First-principles data

Ba2AgB2O6 [C2/m] by GGA-PBEsol → near-Fermi-level density of states (DOS, window half-width ≈ 0.4 eV) 0.116 states/eV per atom
NaLiTa₂S₄ [P-3m1] by SevenNet-0 (machine-learned potential) → isotropic shear modulus μ (Hill approximation) 36.66 GPa, Hill Young's modulus E_H 95.19 GPa, single-crystal elastic constant C11 139.4 GPa, single-crystal elastic constant C12 64.07 GPa, single-crystal elastic constant C13 42.15 GPa, single-crystal elastic constant C33 134.5 GPa